First-principles data

Compound; Space group; Case; measured; Method; Remark; Result
HgBH₅; #15; -; -; hybrid DFT (HSE06); -; mean distance between the mercury site and the 2 closest atoms 1.799 angstrom
NaTi₂O₄; #62; -; -; WC; -; formation energy from the elements -3.02 eV per atom
Ca7Sb3O2; I4/mmm; -; -; HISS; -; density of states within about 0.4 eV of the Fermi energy 0.296 states/eV per atom
NaCuSe; #67; -2% biaxial strain parallel to (001); -; hybrid DFT (HSE06); -; "computed direct gap E_g,dir 3.171 eV; median photon energy of the optical transitions 6.108 eV"
CTe2; Pbcn; -0.8% biaxial strain in the (001) plane; -; rVV10; -; computed direct gap E_g,dir 0.600 eV
Ti₂CrN₃; #139; -; -; LAK; -; net spin moment 0.35 μ_B/atom
Sn₃HfO₈; #21; at the lattice parameters of Sn₃GeO₈; -; hybrid DFT (HSE06); -; electron effective mass 0.36 m₀
Ca₂N₂Br; #15; +0.5% biaxial strain parallel to (010); -; v2-sregTM; doubtful: the average over energy may be far from the value at the Fermi level itself, and can even change the other way; density of states within about 0.2 eV of the Fermi energy 0.394 states/eV per atom
CrPt₂Al₄; #166; -; -; hybrid DFT (HSE06); -; computed band gap 0.00 eV
Nb₂Fe₃Co; #194; at a pressure of 12 GPa; -; MS-PBEl; doubtful; "density of states within about 0.4 eV of the Fermi energy 1.046 states/eV per atom; spin polarisation in the vicinity of the Fermi level 7.74 %; maximum local spin moment 1.371 Bohr magnetons"
LaAuO₂; #58; +1.5% biaxial strain parallel to (010); -; optB88-vdW; doubtful; directional harmonic mean hole mass ⟨1/m_h*⟩⁻¹ 1.053 m₀
BiAsTe3; C2/m; -; -; B3PW91; -; computed band gap 0.89 eV
CsPuCO₅; #194; -; -; LDA+U; -; computed band gap 3.53 eV
Pb2TiO4; I4/mmm; at 12 GPa; -; DFT (r2SCAN); -; V/N 13.1 Å3/atom
Ta2W3Pb; Cmmm; -; -; DFT-PBEsol; -; density of states within about 0.2 eV of the Fermi energy 0.596 states/eV per atom
C₃Si; #51; +4.5% biaxial strain parallel to (001); -; DFT-PBEsol; -; "energy relative to the unstrained structure 56.21 meV atom⁻¹; avg. in-plane stress (+ = tension) 23.45 GPa"
Ti₄AlCN₂; #187; -; -; RPA@r2SCAN; -; formation energy from the elements -1.19 eV per atom
ScGaB₂O₆; #148; -; -; SevenNet-0 (machine-learned potential); -; lowest ω_opt(Γ) (< 0 if imaginary) 197.5 cm-1
Ga₄Al₃As₇; #146; at a pressure of 4 GPa; -; DFT (r2SCAN); -; directional harmonic mean hole mass ⟨1/m_h*⟩⁻¹ 0.206 m₀
C₈H₆I₄; #2; -; -; rVV10; -; formation energy from the elements -0.10 eV per atom
Ca₈Sn₃GeP₈; #1; -; -; DFT (r2SCAN); doubtful: it includes the strain energy of another functional's geometry; formation energy from the elements -0.95 eV per atom
NaTaO₃; #63; -; NaTaO3 (orthorhombic, Pnma): band gap = 4.1 eV (direct); hybrid DFT (HSE06); -; computed band gap 3.90 eV
Nb₂ReSe₄Te₂; #156; -; -; r2SCAN+rVV10; -; density of states within about 0.2 eV of the Fermi energy 0.857 states/eV per atom
ordered Mg₀.₅Hg₀.₅Te; #31; -; -; rSCAN; -; formation energy from the elements -0.62 eV per atom
TaW₃Cu₂; #65; uniaxial strain ε = -3% along [010]; -; DFT-PBEsol; -; V/N 14.6 Å3/atom
Li₂MnGeSe₄; #121; -; -; DFT-PBEsol; without LO-TO splitting; highest-frequency Γ mode without LO–TO splitting 359 cm-1
ZrWSn2S8; C2/m; -; -; PET-OMAD-S (machine-learned potential); without LO-TO splitting; highest-frequency Γ mode without LO–TO splitting 353 cm-1
Zn₂Gd; #227; -; -; DFT (LDA); -; "density of states within about 0.2 eV of the Fermi energy 0.667 states/eV per atom; maximum local spin moment 6.898 Bohr magnetons"
Mg3La4Ge; P4/mmm; -; -; hybrid DFT (HSE06); doubtful: it includes the strain energy of another functional's geometry; formation energy from the elements -0.35 eV per atom
HfZr₂SiC₄; #156; at a pressure of 5 GPa; -; DFT-PBEsol; -; electron effective mass 0.49 m₀
Hf₃Co₈Cu; #160; -; -; optB88-vdW; -; net spin moment 0.42 μ_B/atom
FeSi4O4; Cmmm; -; -; rev-vdW-DF2; -; formation energy from the elements -1.15 eV per atom